At the ωB97X-D3(BJ) level, the gas-phase protolysis TaCp(CO)4 + PH3 → Ta(PH2)(CO)4 + CpH shows a r(Ta–P) for the bond formed in the first product of 2.43 Å, a Mayer's bond order for the new tantalum-phosphorus bond in the first-listed product of 1.12, a Hirshfeld partial charge on the Ta atom of the first product of 0.20 e, a d(H–C) of the new bond in the second product of 1.11 Å and a Mayer bond order of the new H-C bond in the second product of 0.92.